Simulation summary

We ran GGA-PBEsol on the (110) surface of YAuCuIn (F-43m) (4.8 Å film) and found that its work function is 3.8 eV.